Calculated properties

rhombohedral ordered SnS1.5Se0.25Te0.25 [R3m], +3.6% [11-20]/[0001] shear strain; DFT-HSE06; calculated minimum direct band gap 0.968 eV; strain energy Es 2.589 meV per atom; shearing stress 0.908 GPa